Compound & Symmetry & System & Theory & Result \\
\hline
MoPtNiAl$_{3}$ & #38 & - & DFT-r2SCAN & DOS within ~0.2 eV of E$_{F}$ 0.521 states/eV per atom \\
ZrNbO4 & P21/m & - & SevenNet-l3i5 (machine-learned potential) & Hill-averaged shear modulus G$_{H}$ 40.50 GPa; Young's modulus E in the Hill approximation 113.0 GPa; Poisson's ratio from the Hill-averaged bulk and shear moduli 0.395; polycrystalline P-wave velocity 6.222 km s⁻¹; v$_{t}$ (polycrystal) 2.596 km s⁻¹; θ$_{D}$ from the mean sound velocity 388.2 K \\
IrRh$_{2}$Co$_{9}$ & #189 & - & DFT-PBEsol & net magnetization 1.38 Bohr magnetons per atom \\
TiTaGe$_{2}$Si$_{2}$ & #22 & - & PW91 & formation enthalpy -0.37 eV per atom \\
ordered Ge$_{0.5}$Si$_{0.5}$O$_{2}$ & #109 & - & DFT (LDA) & formation enthalpy -2.61 eV per atom \\
Ge$_{2}$Ga$_{2}$Te$_{5}$ & #164 & (0001)-plane biaxial strain: +0.8% & rev-vdW-DF2 & lattice constant a 4.164 Å; c lattice constant 16.36 Å; D$_{calc}$ 6.238 g cm⁻³; mean NN distance 2.852 Å; min. Ge–1NN distance 2.911 Å; longest Ge–neighbour distance in the first coordination sphere 2.981 Å \\
GeSi4C4Sn & P3m1 & at 6 GPa & rev-vdW-DF2 & lattice constant a 3.055 Å; c lattice constant 15.70 Å; D$_{calc}$ 4.602 g cm⁻³; mean NN distance 1.963 Å; min. Ge–1NN distance 2.462 Å; longest Ge–neighbour distance in the first coordination sphere 2.462 Å \\
Sr$_{2}$TiSnO$_{6}$ & #123 & P4/mmm ordering, 67% unlike pairs & rigid-ion Morse (force field) & total energy with respect to the Fm$\bar{3}$m-ordered phase 3.746 meV/atom \\
GeSi$_{2}$C$_{2}$Sn & #44 & - & DFT-r2SCAN & lattice constant a 3.114 Å; unit cell dimension b 11.48 Å; c lattice constant 4.973 Å; D$_{calc}$ 5.074 g cm⁻³; mean NN distance 2.047 Å; min. Sn–1NN distance 2.401 Å \\
Ba$_{2}$PbTiO$_{6}$ & #25 & - & DFT-PBEsol & volume 14.3 Å³ per atom \\
AlB$_{3}$N$_{4}$ & #187 & - & PBE+D3(BJ) & lattice constant a 2.704 Å; c lattice constant 13.07 Å; D$_{calc}$ 2.316 g cm⁻³; mean NN distance 1.561 Å; min. N–1NN distance 1.561 Å; longest N–neighbour distance in the first coordination sphere 1.561 Å \\
ordered Ta$_{0.75}$Nb$_{0.25}$C & #65 & - & LAK & DOS within ~0.2 eV of E$_{F}$ 0.309 states/eV per atom \\